rev-vdW-DF2 gives the reaction Si2* → 2 Si* on Si-terminated CoSi2(111) (remark: this method missed its lab check) a forward activation barrier from the adsorbed reactant of 0.23 eV.
HSE06 hybrid DFT gives polar orthorhombic ZrO$_{2}$ (space group Pca2_1) with compensating V_O on 3.12% of O sites and Sr on 6.25% of cation sites, the dopants filling adjacent cation planes normal to the b axis in turn (variable-cell relaxation to zero stress, Zr$_{30}$Sr$_{2}$O$_{62}$ supercell) (remark: not checked against measurements) a bulk modulus K (VRH) of 179 GPa and a Hill-averaged shear modulus of 89 GPa.
rev-vdW-DF2 predicts that H$_{2}$O* dissociation into OH* and H* on the Si-terminated (112) surface of tetragonal MoSi$_{2}$ with 7.3 preadsorbed O atoms per nm² (1.24 nm² surface supercell) (remark: the layer has a lower arrangement that the search missed; the barrier may be too high, as the path starts above the reactants' lowest state; the surface itself rearranges; counts from the reactant's rearranged layer; the top may be too high, as its layer is in a higher form than the reactant's; may include a further rebuilding of the surface) has a d$_{TS}$(O-H), breaking bond of 1.34 Å, an absolute value of the transition-state imaginary frequency, frozen slab of 1325 1/cm, a q$_{Bader}$(ads) at the TS of -0.47 e and a ZPE correction to the forward barrier of -0.18 eV.
r2SCAN-D4/SMD//B3LYP-D4 gives the aqueous reaction CH3C(O)OOH + H15FSi10 (SMILES F[SiH]1[SiH]2[SiH2][SiH]3[SiH2][SiH]([SiH2]2)[SiH2][SiH]1[SiH2]3) → CH3COOH + H15FOSi10 (SMILES F[SiH]1O[SiH]2[SiH2][SiH]3[SiH2][SiH]([SiH2]2)[SiH2][SiH]1[SiH2]3) (undissociated solutes at 1 mol L⁻¹ in pure water, no explicit solvent molecules) (remark: checked against only a few measurements) a Gibbs free energy change for the reaction at 25 °C of -483.5 kJ mol⁻¹.
HSE06 hybrid DFT gives the $\mathrm{C_{O}}$ defect in rhombohedral O$_{6}$Pb$_{2}$TiZr (No. 160) (Wyckoff site 9b, coordinated by 1 Zr, 1 Ti and 1 Pb at an average distance of 2.19 Å) a most positive stable charge state of 6 e and a minimum stable charge q$_{min}$ of -2 e.
r2SCAN+rVV10 predicts that one calcium atom on free-standing monolayer 1H-WS$_{2}$ with one tungsten vacancy (where the adatom comes to rest) has a net atomic charge of Ca from Bader analysis of 1.51 e, a Hirshfeld spin population of Ca, N↑ − N↓ of 0.00 μB, a net spin moment of 0 μB and a minimum Ca–S distance of 2.56 Å.
HSE06 hybrid DFT gives the $\mathrm{V_{Hf}}$ defect in o-HfO$_{2}$ (No. 29) (charge -3, spin 1/2, about C1 symmetry, nucleus: Hf with 7 O at 2.02 to 2.24 Å, 2.11 Å from the atom with the most spin) (remark: this charge is never the stable one; the electron may be partly the host's own; the isotropic part lacks core polarization) a ¹⁷⁷Hf principal hyperfine coupling constant (smallest in magnitude) of -19.0 MHz, a ¹⁷⁷Hf A-tensor eigenvalue of intermediate magnitude of -21.7 MHz and a principal component of A(¹⁷⁷Hf) with the largest absolute value of -22.4 MHz.
r2SCAN meta-GGA gives the $\mathrm{V_{Al}}$ defect in tetragonal Al$_{3}$Ru$_{2}$ (No. 139) (Wyckoff site of multiplicity 2 (4/mmm)) a relaxation volume in a 125-site supercell of -3.0 Å3.
DFT (PBEsol) gives Ca-doped antipolar orthorhombic Pbca Hf$_{0.5}$Zr$_{0.5}$O$_{2}$ with 3.12% Ca on the cation sites and 1.56% charge-compensating O vacancies on the O sites (fully relaxed Zr$_{16}$Hf$_{15}$CaO$_{63}$ supercell, one special quasi-random structure) (remark: not checked against measurements) a shortest pseudocubic lattice parameter of 5.011 Å, a pseudocubic lattice parameter b$_{pc}$, with a$_{pc}$ ≤ b$_{pc}$ ≤ c$_{pc}$ of 5.081 Å and a largest of the three pseudocubic cell lengths of 5.239 Å.
r2SCAN+rVV10 gives the reaction [C6H6N]* + Mo(C6H6)2 → [C6H6N]Mo(C6H6)* + C6H6 at a full inhibitor layer of aniline (bound by aniline + OH* → C6H6N* + H2O; 4.5 per nm²) on amorphous Al$_{2}$O$_{3}$ surface bearing 7.2 OH groups per nm² (1.11 nm² surface unit cell) (remark: not checked against measurements; a structure isn't fully relaxed; one patch of a glass that a learned potential made; the slab has a lower form) a reaction energy with the products still adsorbed, referenced to the separated reactants of 1.96 eV and a reaction energy between isolated reactants and isolated products of 2.20 eV.
DD-PBE0 predicts that interstitial O$_{2}$ in a-InGaZnO with In:Ga:Zn = 1:2:1 (site: beside a void, form at q = 0: triplet O$_{2}$, metal bonds: none on either O) (remark: a learned potential made the glass; not checked against measurements, and a related check on crystals missed; one site in one model) has a (0/2−) CTL below the CBM of 0.93 eV, a (0/−) CTL below the CBM of 1.16 eV and a (−/2−) CTL below the CBM of 0.69 eV.
r2SCAN meta-GGA gives amorphous indium gallium zinc oxide (In:Ga:Zn = 10:1:1 in atomic ratio) with interstitial oxygen (charge -2, as an oxide ion, with O bonded to In at 2.09 Å, In at 2.16 Å, In at 2.25 Å) (remark: a learned potential made the glass) a largest harmonic vibrational wavenumber with only the defect atoms free to move of 532 1/cm and a Bader partial charge on that oxygen of -1.26 e.
PBE0-D3(BJ) on r2SCAN+rVV10 geometries predicts that the reaction Si-O + HCl → Si-Cl + H-O of one molecule with one Si-O bond in porous carbon-doped oxide (SiCOH) with a methyl-to-silicon ratio of 2:3 (Si$_{27}$C$_{18}$O$_{45}$H$_{54}$ supercell) (one typical bond, r = 1.61 Å, θ(Si–O–Si) = 149°, nearest neighbors of attacked Si: 4 O, of leaving O: 2 Si) (remark: the glass is a bond-switching model) has a calculated E$_{g}$ (Γ point, unreacted cell without the molecule) of 7.77 eV, a calculated Γ-point band gap of the supercell in the pre-reaction complex of 7.74 eV, a calculated supercell bandgap at the Γ point in the transition state of 7.18 eV and a calculated Γ–Γ gap of the periodic cell in the product configuration of 7.55 eV.
ωB97M-V//r2SCAN+rVV10 predicts that the reaction O-HfI3* + H2S → O-HfI2(SH)* + HI (co-reactant's ligand exchange; following O-H* + HfI4 → O-HfI3* + HI; the grafted Hf is bonded to one O and one OH of the surface) on α-cristobalite SiO2(101) with 4.9 single silanols per nm² (1.63 nm² cell) (remark: not checked against measurements) has an adsorption energy before reaction, E(adsorbed) − E(separated) of -0.46 eV, an energy of the separated products relative to the separated reactants of 0.55 eV, a reaction energy from separated reactants to separated products, best site found of 0.49 eV, a reaction energy ΔE, separated reactants → adsorbed products (before desorption) of 0.20 eV and a desorption energy of the gaseous product of 0.36 eV.
scalar-relativistic r2SCAN predicts that the Ar + Zr system (two neutral atoms in free space) (pair energy minus the sum of the isolated-atom energies, lowest state found) (remark: not checked against measurements) has a two-body interaction energy at 0.6 Å separation of 770.2 eV, a two-body interaction energy at 0.7 Å separation of 481.9 eV, a two-body interaction energy at 0.8 Å separation of 311.0 eV and a two-body interaction energy at 0.9 Å separation of 202.0 eV.
optB88-vdW//rev-vdW-DF2 gives the decomposition of adsorbed AlO to Al and O adatoms over aluminum-terminated RuAl(100) (remark: this method puts whole depositions too far uphill) a reaction energy with each species adsorbed separately of 0.85 eV.
r2SCAN + one-dimensional multiphonon theory with HSE06 coupling predicts that N on O's site in β-Ga2O3 (C2/m) (on the O site with 3 Ga neighbours at a mean 1.87 Å, net spin 1 μB at charge 0 and 0 μB at charge -1, in a metastable form at charge -1) (remark: the host also self-traps holes; from an extrapolated curve; other routes probably dominate; such values missed their lab check badly, and real capture can be far faster) has a hole capture cross section by direct multiphonon emission at room temperature for the defect in charge state -1 of 2.2e-17 cm².
r2SCAN + transition-state theory with a kT/h prefactor gives Si dangling-bond defect of the N_2O≡Si type near the interface of Si$_{4}$O$_{5}$N$_{2}$ on Si(001) (1.9 Å into the amorphous Si4O5N2 from interface 1, total charge 0, reaction: Si-H + HF → Si-F + H2) (remark: one path at one site in one model; not checked against measurements) a log10 k$_{f}$ (k$_{f}$ in s⁻¹, ZPE-corrected) at 125 °C of -6.1, a log10 k$_{f}$ (k$_{f}$ in s⁻¹, ZPE-corrected) at 400 °C of 1.9, a log10 k$_{r}$ (s⁻¹, ZPE-corrected, T = 125 °C) of -22.3 and a log10 k$_{r}$ (s⁻¹, ZPE-corrected, T = 400 °C) of -7.7.
LC-ωPBE-D3(BJ)/SMD//B3LYP-D4 predicts that aqueous Si–N bond cleavage in Si(NH2)3-NHSi(OH)3 (Si3N4 cluster model) by H2O with the assistance of H3PO4 (3 added explicit waters, c(etchant) = 1 mol/L, along the associative path) (remark: this method missed its lab check) has a Gibbs free energy of the reactant complex relative to the separated reactants at 25 °C of -28.7 kJ mol⁻¹, an activation free energy from the separated reactants to the first transition state (Si–O bond formation) at 25 °C of 3.3 kJ mol⁻¹, a G(first intermediate, adduct) − G(separated reactants) at 25 °C of -40.0 kJ mol⁻¹, a second-intermediate free energy referenced to the free reactants (adduct, 25 °C) of -83.4 kJ mol⁻¹, a free energy of the third transition state (2 hydrogen transfers) relative to the isolated reactants at 25 °C of -42.8 kJ mol⁻¹ and a Gibbs free energy of the third intermediate (adduct) relative to the separated reactants at 25 °C of -64.4 kJ mol⁻¹.
HSE06 hybrid DFT predicts that the $\mathrm{Os_{Si}}$ defect in 4H-CSi (charge-state-specific ground-state geometry) (remark: not checked against measurements) has a ΔE$_{f}$ (q = 0) at a hydrostatic volume change ΔV/V$_{0}$ = -1.5% of 135 meV, a ΔE$_{f}$ (q = 0) at a hydrostatic volume change ΔV/V$_{0}$ = +1.5% of -129 meV, a formation enthalpy change of the defect in charge state 0 with -2% equibiaxial strain in the (001) plane of 316 meV, a formation enthalpy change of the defect in charge state 0 with +2% equibiaxial strain in the (001) plane of -300 meV, an E$_{form}$(ε = -1%) − E$_{form}$(ε = 0), uniaxial σ ∥ [100], q = 0, lowest-energy orientation of 60 meV and an E$_{form}$(ε = +1%) − E$_{form}$(ε = 0), uniaxial σ ∥ [100], q = 0, lowest-energy orientation of -62 meV.
HSE06 hybrid DFT gives polar orthorhombic (Pca21) ZrO$_{2}$ with Bi on 6.25% of the cation sites and compensating vacancies on 1.56% of the O sites (fully relaxed (zero stress), one Zr$_{30}$Bi$_{2}$O$_{63}$ SQS realization, single ferroelectric domain, Voigt axes 1 ∥ long lattice vector and 3 ∥ P counted from fluorite) (remark: not checked against measurements) an elastic stiffness C$_{11}$ of 313 GPa, an elastic stiffness C$_{22}$ of 366 GPa, an elastic stiffness C$_{33}$ of 369 GPa, an elastic stiffness C$_{23}$ of 123 GPa, an elastic stiffness C$_{13}$ of 92 GPa and an elastic stiffness C$_{12}$ of 120 GPa.
HSE06 on r2SCAN geometries predicts that Sr interstitial in hydrogenated amorphous silicon nitride (a-SiN:H, 20 at.% H) (charge state 0, averaged over the lowest-energy site in each cell) (remark: not checked against measurements; the glass is a bond-switching model; the guest binds to a flaw of the glass in some cells) has an E$_{sol}$ (ref. free Sr atom) of -3.68 eV.
RPBE//r2SCAN+rVV10 gives the reaction Al* + 3 F* + 2 H2(g) → Al vacancy + AlH2F(g) + 2 HF(g) at a top Al atom (originally bonded to 5 F) on α-AlF$_{3}$ (11$\bar{2}$0) surface (surface unit cell of 1.39 nm²) (remark: r2SCAN+rVV10 missed its lab check on which materials etch) an overall reaction energy per atom removed of 5.32 eV.
HSE06 hybrid DFT predicts that Au on Si's site next to interstitial H in diamond cubic Si (Fd-3m) (net spin 1 μB at charge -1 and 0 μB at charge -2) (remark: the carrier changes its orbital on the way; from an extrapolated curve; such barriers missed their lab check, and real ones can be far lower) has a classical hole capture barrier at charge -2 from the configuration coordinate diagram of 2.05 eV.
HSE06 hybrid DFT gives the $\mathrm{Br_{N}}$ defect in hexagonal BN (remark: the host's gap may be too narrow) a (2+/+) CTL above the VBM of 2.05 eV, a (2+/+) CTL below the CBM of 3.47 eV, a (+/0) CTL above the VBM of 2.33 eV, a donor ionization energy (+/0) of 3.19 eV, a (0/2−) CTL above the VBM of 4.87 eV and a (0/2−) CTL below the CBM of 0.65 eV.
r2SCAN meta-GGA predicts that P at the coincidence interface between Cu(111) and bcc Ta(110) (on the Cu site 1.4 Å from the interface, 1 solute atom per 0.78 nm², 14:10 surface cell match, 10.2° rotation, Ta strained by 3.1% and -2.7%) (remark: not checked against measurements; an idealized interface, with no sites tried inside the Ta) has an E$_{seg}$ relative to a substitutional site in bulk Cu (negative if bound) of -0.76 eV.
HSE06 hybrid DFT gives B on Si's site next to interstitial H in Si2N2O (Cmc21) (charge -1, spin 1/2, about C1 symmetry, nucleus: Si with 1 O at 1.64 Å and 3 N at 1.71 to 1.74 Å, 2.82 Å from the atom with the most spin) (remark: this charge is never the stable one; the isotropic part lacks core polarization) a ²⁹Si a$_{iso}$ of -2.17 MHz and an A$_{dip}$(²⁹Si) (A∥ = A$_{iso}$ + 2A_dip) of -0.49 MHz.
r2SCAN meta-GGA predicts that an ordered substitutional alloy with In occupying 1/4 of the Ga sites in GaN (No. 186) (WZ structure, P3m1 Ga$_{3}$InN$_{4}$ cell, charge state q = 0, In substituted on whole (0001) planes, tension ∥ [0001], other σ$_{ij}$ = 0) has an interatomic distance of the most elongated In-N neighbor pair at 0% strain in tension of 2.176 Å, an interatomic distance of the most elongated In-N neighbor pair at 1% strain in tension of 2.189 Å, an interatomic distance of the most elongated In-N neighbor pair at 2.5% strain in tension of 2.208 Å, an interatomic distance of the most elongated In-N neighbor pair at 5% strain in tension of 2.251 Å, an interatomic distance of the most elongated In-N neighbor pair at 7.5% strain in tension of 2.304 Å and an interatomic distance of the most elongated In-N neighbor pair at 10% strain in tension of 2.374 Å.
r2SCAN meta-GGA predicts that an O atom (bonded to 2 In and 2 Zn; 3.00 Å from the defect) at an O vacancy (charge +2; the missing O was bonded to 3 In and 2 Zn; nearest metals Zn at 2.2 Å, In at 2.4 Å, In at 2.4 Å, Zn at 2.4 Å and In at 2.6 Å) in In-Zn-O in the amorphous phase (In:Zn at. ratio 1:2) (remark: such values missed their lab check; a learned potential made the glass) has a ¹⁷O quadrupolar coupling constant C_Q of 1.62 MHz and an asymmetry η$_{Q}$ of the quadrupole coupling tensor of 0.69.
r2SCAN-D4//ωB97X-D3(BJ) predicts that the gas-phase ion-pair formation e⁻ + RuCpMe → RuMe⁺ + Cp⁻ + e⁻ (remark: not checked against measurements; a ground state's spin is unsure) has a thermochemical threshold at 0 K of 9.56 eV.
RPBE + defect scattering theory gives the $\mathrm{Co_{Si}}$ defect in orthorhombic Ni$_{2}$Si (No. 62) (remark: not checked against measurements; the functionals differ widely) a direction-averaged residual resistivity per atomic percent in the dilute limit of 21.6 μΩ cm per at.%.
r2SCAN+rVV10//rev-vdW-DF2 predicts that the reaction cyclo[C(CH2CH3)CH2CH2CH2CH2]* → cyclo[C(CH2CH3)CH2CH2CH2CH]* + H* on Si-terminated NiSi2(111) (remark: not checked against measurements) has a reaction energy with each species adsorbed separately of 0.29 eV.